Calculated properties

## Co1 Fe1 Ru1 Si1 (F4̄3m, cubic), (110) facet, 8.0 Å thin film
DFT-LDA results
density of states within about 0.2 eV of the Fermi level: 0.892 states/eV per atom
spin polarisation near the Fermi level: -9.43 %
largest spin moment on one atom: 2.736 μB

## Ga3 Pt2 (P3̄m1, trigonal), (0001) facet, 15.7 Å thin film
GGA-PBE results
remark: doubtful
density of states within about 0.2 eV of the Fermi level: 0.214 states/eV per atom

## CaF2-type cobalt disilicide, (110) facet, 15.0 Å thin film
PW91 results
density of states within about 0.2 eV of the Fermi level: 0.453 states/eV per atom

## Ge6 Nb1 Ta2 (C222, orthorhombic), (001) facet, 6.8 Å thin film
GGA-PBE results
density of states within about 0.2 eV of the Fermi level: 0.951 states/eV per atom

## As1 Br1 Pt1 (P3m1, trigonal)
GGA-PBEsol results
remark: doubtful
density of states within about 0.2 eV of the Fermi level: 0.114 states/eV per atom

## Nb1 S4 Sc1 (P2/m, monoclinic), ultrathin sheet, 1-layer slab
optB88-vdW results
density of states within about 0.2 eV of the Fermi level: 0.101 states/eV per atom

## Ge1 Ni2 Si1 (Pmn2₁, orthorhombic), (100) facet, 6.7 Å thin film
GGA-PBEsol results
density of states within about 0.2 eV of the Fermi level: 0.422 states/eV per atom

## Cu1 Hf1 (Pm3̄m, cubic), (110) facet, 4.5 Å thin film
GGA-PBE results
density of states within about 0.2 eV of the Fermi level: 1.476 states/eV per atom

## Al1 Co1 Cu1 W1 (P4mm, tetragonal)
GGA-PBEsol results
density of states within about 0.2 eV of the Fermi level: 0.548 states/eV per atom
mean Fermi velocity: 3.679 10⁵ m/s

## Al2 Cu3, (001)-cut slab, ~8 Å thick ({210} of the parent cubic lattice), outermost Al replaced by Sn
r²SCAN results
density of states within about 0.2 eV of the Fermi level: 0.286 states/eV per atom

## S2 Sb2 Sn1 Te2 (R3̄m, rhombohedral)
GGA-PBEsol results
density of states within about 0.2 eV of the Fermi level: 0.140 states/eV per atom

## Au1 Ga1 Li2 (F4̄3m, cubic)
WC results
density of states within about 0.2 eV of the Fermi level: 0.296 states/eV per atom
mean Fermi velocity: 10.33 10⁵ m/s

## tin, (001)-cut slab, about 9 Å thick, with silicon in place of the outermost tin
DFT-LDA results
density of states within about 0.2 eV of the Fermi level: 0.471 states/eV per atom

## body-centered cubic thallium, (111) facet, 5.7 Å thin film
RPBE results
remark: doubtful
density of states within about 0.2 eV of the Fermi level: 0.571 states/eV per atom

## rhombohedral Sb (R-3m), (10-11) surface, 14.4 Å film
optB86b-vdW results
density of states within about 0.2 eV of the Fermi level: 0.181 states/eV per atom

## Bi3 Se4 (R3̄m, rhombohedral), ultrathin sheet, 1-layer slab
PBE+D3(BJ) results
density of states within about 0.2 eV of the Fermi level: 0.331 states/eV per atom

## Br2 Ga1 Ni1 S2 (Pmm2, orthorhombic), ultrathin sheet, N = 2 layers
rVV10 results
density of states within about 0.2 eV of the Fermi level: 0.438 states/eV per atom
spin polarisation near the Fermi level: 22.12 %
largest spin moment on one atom: 0.102 μB

## Cu1 Ir1 Ni2 (Pmmm, orthorhombic)
GGA-PBE results
density of states within about 0.2 eV of the Fermi level: 1.378 states/eV per atom
mean Fermi velocity: 2.104 10⁵ m/s
spin polarisation near the Fermi level: -10.80 %
largest spin moment on one atom: 0.312 μB
shear modulus (Hill average): 87.56 GPa
Young's modulus (Hill average): 230.5 GPa

## Co1 Ni1 Si2 (P2₁, monoclinic), (001) facet, 4.4 Å thin film
GGA-PBEsol results
density of states within about 0.2 eV of the Fermi level: 0.547 states/eV per atom

## Cu2 Ni1 Sn1 (Pmmn, orthorhombic), (100) facet, 4.3 Å thin film
PW91 results
density of states within about 0.2 eV of the Fermi level: 0.671 states/eV per atom

## Al2 Ga1 In1 Se1 Te3 (Immm, orthorhombic)
r²SCAN results
density of states within about 0.2 eV of the Fermi level: 0.379 states/eV per atom

## Al2 Cu1, (110)-cut slab, about 8 Å thick, with ruthenium in place of the outermost aluminum
GGA-PBE results
remark: doubtful
density of states within about 0.2 eV of the Fermi level: 0.954 states/eV per atom

## Co1 Fe1 (Cmmm, orthorhombic), (010) facet, 15.9 Å thin film
GGA-PBEsol results
density of states within about 0.2 eV of the Fermi level: 0.895 states/eV per atom
spin polarisation near the Fermi level: -64.57 %
largest spin moment on one atom: 2.819 μB

## Al1 Co1 Ru1 Ta1 (P4mm, tetragonal), (110) facet, 6.6 Å thin film
GGA-PBE results
remark: doubtful
density of states within about 0.2 eV of the Fermi level: 0.522 states/eV per atom

## Nb1 W1 (Cmmm, orthorhombic), (010) facet, 4.6 Å thin film
GGA-PBE results
density of states within about 0.2 eV of the Fermi level: 1.275 states/eV per atom

## Cd2 F1 N1 (R3̄m, rhombohedral), (112̄0) facet, 3.5 Å thin film
GGA-PBEsol results
density of states within about 0.2 eV of the Fermi level: 0.346 states/eV per atom

## C1 Se1 Zr2 (R3̄m, rhombohedral), (112̄0) facet, 5.2 Å thin film
GGA-PBE results
density of states within about 0.2 eV of the Fermi level: 0.435 states/eV per atom

## Nb1 O6 Ru1 Sr2 (I4/m, tetragonal)
GGA-PBEsol results
density of states within about 0.2 eV of the Fermi level: 0.332 states/eV per atom
spin polarisation near the Fermi level: -72.50 %
largest spin moment on one atom: 0.574 μB

## MnP-type iron monophosphide (Pnma, orthorhombic)
AM05 results
remark: not the ground state
density of states within about 0.2 eV of the Fermi level: 0.523 states/eV per atom
spin polarisation near the Fermi level: -40.09 %
largest spin moment on one atom: 0.340 μB
observed: ordered moment 0.46 μB (for Fe, 4.2 K, Fe I site)

## L12 scandium trialuminide
WC results
density of states within about 0.2 eV of the Fermi level: 0.327 states/eV per atom
mean Fermi velocity: 7.170 10⁵ m/s

## palladium (Fm3̄m, cubic), (001) facet, 5.9 Å thin film
GGA-PBE results
density of states within about 0.2 eV of the Fermi level: 2.361 states/eV per atom

## Ni1 Pt1 Si1 (F4̄3m, cubic), (110) facet, 9.7 Å thin film
GGA-PBEsol results
density of states within about 0.2 eV of the Fermi level: 0.420 states/eV per atom